When the gas-phase protolysis Ta((CH3)3CN)(N(CH3)2)3 + CH3CH(CH3)OH → Ta(CH3CH(CH3)O)((CH3)3CN)(N(CH3)2)2 + HN(CH3)2 is calculated with PW6B95-D3(BJ)//ωB97X-D3(BJ) (remark: the same calculation in ωB97M-V missed its lab check on activation energies), the ΔH‡(298 K) relative to separated reactants on the singlet surface is -23.4 kJ/mol.
We ran ωB97M-V//ωB97X-D3(BJ) on the gas-phase silylation MoHCp(CO)3 + SiH4 → MoH(SiH3)(CO)3 + CpH (remark: not checked against measurements; the saddle lies below the separated products; a lower saddle may exist) and found that its ΔH‡(298 K) relative to separated reactants on the singlet surface is 214.9 kJ/mol.
We ran r2SCAN-D4//ωB97X-D3(BJ) on gas-phase protolytic ligand exchange between AlH(CH3)2 and CH3C(O)OH forming Al(CH3C(O)O)(CH3)2 and H2 (remark: the same calculation in ωB97M-V missed its lab check on activation energies) and found that its ΔH‡(298 K) relative to separated reactants on the singlet surface is -136.2 kJ/mol.
We ran PBE0-D3(BJ)//ωB97X-D3(BJ) on the gas-phase protolysis Pt(CH3)(NH2)2Cp + NH3 → Pt(NH2)3Cp + CH4 (remark: the same calculation in ωB97M-V missed its lab check on activation energies) and found that its ΔH‡(298 K) relative to separated reactants on the singlet surface is 155.9 kJ/mol.
We ran r2SCAN-D4//ωB97X-D3(BJ) (ωB97X-V for some structures) on the reaction of MoF5 with SiHCl3 to form Mo(SiCl3)F4 and HF in the gas phase (remark: not checked against measurements) and found that its activation enthalpy at 298 K relative to the separated reactants on the doublet surface is 129.2 kJ/mol.
When the gas-phase protolysis RuOF4 + HI → RuOF3I + HF is calculated with r2SCAN-D4//ωB97X-D3(BJ) (remark: the same calculation in ωB97M-V missed its lab check on activation energies; part of the path wasn't followed, so the barrier may be higher), the ΔH‡(298 K) relative to separated reactants on the singlet surface is 25.6 kJ/mol.
When gas-phase protolytic ligand exchange between WBr5 and (CH3)2NNH2 forming W(CH3N(CH3)NH)Br4 and HBr is calculated with PBE0-D3(BJ)//ωB97X-D3(BJ) (remark: the same calculation in ωB97M-V missed its lab check on activation energies; strong spin-orbit coupling is left out), the activation enthalpy at 298 K relative to the separated reactants on the doublet surface is -34.4 kJ/mol.
We ran PW6B95-D3(BJ)//ωB97X-D3(BJ) on the gas-phase protolysis Cu(hfac)(cod) + HI → Cu(cod)I + Hhfac (Hhfac: hexafluoroacetylacetone (enol), cod: 1,5-cyclooctadiene, hfac: hexafluoroacetylacetonate) (remark: the same calculation in ωB97M-V missed its lab check on activation energies) and found that its ΔH‡(298 K) relative to separated reactants on the singlet surface is 5.1 kJ/mol.
We ran ωB97M-V//ωB97X-D3(BJ) on the gas-phase abstraction MoO2(acac)2 + CH3 → MoO2(CH3C(O)CHC(CH2)O)(acac) + CH4 (acac: acetylacetonate) (remark: this method missed its lab check on activation energies) and found that its activation enthalpy at 298 K relative to the separated reactants on the doublet surface is 34.8 kJ/mol.
When gas-phase protolytic ligand exchange between ScBr3 and CH3C(O)OH forming Sc(CH3C(O)O)Br2 and HBr is calculated with PBE0-D3(BJ)//ωB97X-D3(BJ) (remark: the same calculation in ωB97M-V missed its lab check on activation energies; the saddle lies below the separated products), the ΔH‡(298 K) relative to separated reactants on the singlet surface is -77.1 kJ/mol.
When the gas-phase reaction Hf(MeCp)2(CH3)2 + cyclo[OSiH2OSiH2OSiH2] → Hf(OSiH2OSiH2OSiH2(cyclo[C(CH3)CHCHCHCH]))(MeCp)(CH3)2 (second reactant: a molecular model of a siloxane ring of three Si; surface modeled: silica) is calculated with PW6B95-D3(BJ)//ωB97X-D3(BJ) (remark: not checked against measurements; another of the model's groups binds in the highest saddle, which may lie too low), the ΔH‡(298 K) relative to separated reactants on the singlet surface is 171.1 kJ/mol.
When the protolysis of Rh(Me-amd)(CO)2 by CH3SH in the gas phase, giving Rh(CH3S)(CO)2 and HMe-amd (HMe-amd: N,N'-dimethylacetamidine, Me-amd: N,N'-dimethylacetamidinate) is calculated with PBE0-D3(BJ)//ωB97X-D3(BJ) (remark: the same calculation in ωB97M-V missed its lab check on activation energies; the saddle lies below the separated products), the ΔH‡(298 K) relative to separated reactants on the singlet surface is 12.9 kJ/mol.